DFT results

Q: What does r2SCAN give for MgSc3Co2 in P4/mmm?
A: The compression modulus is 72 GPa.

Q: What does PBEsol give for hexagonal Ti2PtAuIn2 in P-6m2, no. 187?
A: The volume is 17 Å3/atom.

Task: estimate the MACE-MPA-0 (machine-learned potential) result for cubic TiV in Pm-3m, no. 221 (remark: not the ground state).
Answer: compression modulus 93 GPa

Q: What does PET-OMat-S (machine-learned potential) give for monoclinic ordered Ba0.5Sr0.5Bi5 in C2/m, no. 12 (applied [010]–[100] shear of +4.5%) (remark: doubtful: it relaxed to a cell whose proportions differ from the given one's by over 8%; without LO-TO splitting)?
A: The highest phonon wavenumber at q = 0 (without LO–TO splitting) is 98 cm^-1.